Computed values

Within RPBE//r2SCAN+rVV10, the reaction SiH2Cl* → SiH2* + Cl* (decomposition of an adsorbed fragment; the group's Cl moves to a surface Si atom that is three or more bonds from its site, and its Si atom bonds to a surface Si atom that is two bonds from its site) at the two atoms of one dimer (Si-SiH2Cl and Si-Cl) on otherwise adsorbate-free Si(001) 2×1 surface with one Ge atom in the subsurface directly under the adsorption site (2.36 nm² cell) (remark: not checked against measurements; a state with two lone dangling bonds may have a lower, spin-polarized form) is found to have a reaction energy, E(products) − E(reactants) of -0.34 eV.